compound	case	theory	remark	result
bare W(110) slab	reaction WF6 → WF5* + F* at a full inhibitor layer of acetylacetone (enol) (bound by Hacac → C5H7O2* + ½ H2; 2.7 per nm²), 10 Pa gas pressure, 1.48 nm² cell	transition-state theory on rev-vdW-DF2//r²SCAN+rVV10	not checked against measurements; the adsorbed precursor is ionized, so this holds only at about one per cell; the inhibitors move aside, over an unknown barrier; the product can fall back, so it assumes a further step that takes 1 s; the top may be a constrained point on the way into the layer; with estimated vibrations	log10 of the net rate per site in s⁻¹ at 250 °C, for this reaction in the absence of competing ones -22.0; log10 of the net rate per site in s⁻¹ at 400 °C, for this reaction in the absence of competing ones -19.9; log10 of the net rate per site in s⁻¹ at 550 °C, for this reaction in the absence of competing ones -18.6
TiN(100) (clean surface)	reaction Ru(acac)2(CO)2 → C12H13O6Ru* + H* (by C-H scission, with the H going to the surface's N; Ru(acac)2(CO)2 = bis(acetylacetonato)dicarbonylruthenium) at a full inhibitor layer of butanethiol (bound by BuSH → C4H9S* + ½ H2; 5.6 per nm²), less one molecule per cell,, 10 Pa gas pressure, 1.78 nm² cell	transition-state theory on rev-vdW-DF2//r²SCAN+rVV10	not checked against measurements; from a constrained structure, not a true saddle; its electronic state is in doubt; the final products' energy is unknown; the reference layer relaxed to a lower form; with estimated vibrations	log10 of the net rate per site in s⁻¹ at 150 °C, for this reaction in the absence of competing ones -57.1; log10 of the net rate per site in s⁻¹ at 250 °C, for this reaction in the absence of competing ones -47.2; log10 of the net rate per site in s⁻¹ at 350 °C, for this reaction in the absence of competing ones -40.4
bare noncrystalline HfO₂	reaction MoO2Cl2 → MoO2Cl* + Cl* at a full inhibitor layer of aniline (bound by aniline → C6H6N* + H*; 1.7 per nm²), less one molecule per cell,, 10 Pa gas pressure, 1.19 nm² cell	transition-state theory on HSE06-D3(BJ)//r²SCAN+rVV10	not checked against measurements; an upper limit; one patch of a glass that a learned potential made; the reference layer relaxed to a lower form; with estimated vibrations	log10 of the net rate per site in s⁻¹ at 250 °C, for this reaction in the absence of competing ones 4.2; log10 of the net rate per site in s⁻¹ at 400 °C, for this reaction in the absence of competing ones 4.2; log10 of the net rate per site in s⁻¹ at 550 °C, for this reaction in the absence of competing ones 4.0
bare Ru(0001) slab	reaction Ru(acac)3 → C15H20O6Ru* + H* (by C-H scission; Ru(acac)3 = tris(acetylacetonato)ruthenium) at a full inhibitor layer of butanethiol (bound by BuSH → C4H9S* + ½ H2; 5.7 per nm²), less one molecule per cell,, 10 Pa gas pressure, 1.57 nm² cell	transition-state theory on optB88-vdW//r²SCAN+rVV10	not checked against measurements; a product has no bond to the surface, and might desorb; assumes that the H is carried off; with estimated vibrations	log10 of the net rate per site in s⁻¹ at 150 °C, for this reaction in the absence of competing ones -10.3; log10 of the net rate per site in s⁻¹ at 250 °C, for this reaction in the absence of competing ones -9.6; log10 of the net rate per site in s⁻¹ at 350 °C, for this reaction in the absence of competing ones -9.1
SiO₂(101) (α-cristobalite, 4.9 single SiOH/nm²)	reaction O-H* + Hf(MeCp)2Me(OMe) → O-Hf(MeCp)2Me* + MeOH (Hf(MeCp)2Me(OMe) = methoxo(methyl)bis(methylcyclopentadienyl)hafnium), 10 Pa gas pressure, 1.63 nm² cell	transition-state theory on optB88-vdW//r²SCAN+rVV10	r2SCAN+rVV10 missed its lab check on sticking probabilities	log10 of the net rate per site in s⁻¹ at 150 °C, for this reaction in the absence of competing ones 4.1; log10 of the net rate per site in s⁻¹ at 250 °C, for this reaction in the absence of competing ones 3.9; log10 of the net rate per site in s⁻¹ at 350 °C, for this reaction in the absence of competing ones 2.8; log10 of the net rate per site in s⁻¹ at 450 °C, for this reaction in the absence of competing ones 1.8
bare Cu(110) slab	reaction MoO2Cl2 → MoO2Cl* + Cl* at a full inhibitor layer of aniline (bound by aniline → C6H6N* + ½ H2; 3.7 per nm²), less one molecule per cell,, 10 Pa gas pressure, 1.08 nm² cell	transition-state theory on rev-vdW-DF2//r²SCAN+rVV10	not checked against measurements; an upper limit; with estimated vibrations	log10 of the net rate per site in s⁻¹ at 250 °C, for this reaction in the absence of competing ones 4.2; log10 of the net rate per site in s⁻¹ at 400 °C, for this reaction in the absence of competing ones 3.5; log10 of the net rate per site in s⁻¹ at 550 °C, for this reaction in the absence of competing ones 0.6